Simulation summary

HSE predicts that an In dangling bond (backed by two P and one O) near the interface of HfO2 on In-terminated InP(001) (0.9 Å into the InP from interface 2, the lower cation-terminated (001) face of InP against HfO2, total charge 0, reaction: In• + H2 → In-H + H) (remark: one path at one site in one model; the dangling bond's spin starts on another atom; the released atom ends up bonded, not free; not checked against measurements) has an Ea,fwd of 1.86 eV, an activation energy for the reverse reaction, Ea,r of 0.62 eV and an energy of the final state relative to the initial state of 1.24 eV. HSE gives a-Al₂O₃/a-InGaZn₄O₇ interface with a nearby oxygen vacancy (0.2 Å into the amorphous Al2O3 from interface 1, total charge +2, reaction: H in the O vacancy + H on a nearby anion → the vacancy + H2) (remark: one path at one site in one model; not checked against measurements) an Ea,fwd of 1.61 eV, an activation energy for the reverse reaction, Ea,r of 0.25 eV and an energy of the final state relative to the initial state of 1.36 eV.